Formula & Space group & Functional & Result \\
\hline
Bi2MnS4 & Fd-3m & r2SCAN+rVV10 & 6s orbital population per Bi atom (occupied states) 2.0; Bi 6s-band center vs. VBM (occupied states) -9.81 eV; 6p orbital population per Bi atom (occupied states) 2.1; 3d orbital population per Mn atom (occupied states) 5.3; Mn 3d-band center vs. VBM (occupied states) -2.48 eV; 3p orbital population per S atom (occupied states) 4.8 \\
Sr2LaNbO6 & C2/m & r2SCAN & 46 component of the elastic stiffness tensor in Voigt notation -10.9 GPa \\
orthorhombic Ca$_2$Ga$_2$Sn$_2$O$_9$ & Pbcn & r2SCAN & atomic volume 13 A^3/atom \\
monoclinic Na$_2$AsS$_3$ & C2/m & r2SCAN & electron density-of-states effective mass 1.1 m0; 300 K effective density of conduction-band states N$_C$ 3e+19 cm^-3; energy separation to the next conduction band 0.81 eV; m$_h$* 1.8 m0; m*$_{DOS}$,h 3.2 m0; hole effective density of states (Nv) at room temperature 1.4e+20 cm^-3 \\